Calculated properties

RPBE gives nitrogen diffusing along a symmetric Σ3 (111)[1-10] tilt boundary in FCC rhodium (remark: the same calculation in r2SCAN missed its lab check) an energy penalty for substitutional occupancy by N relative to its most stable state there of 0.76 eV and a ΔE(N_i) relative to the most stable N state there of 0.00 eV.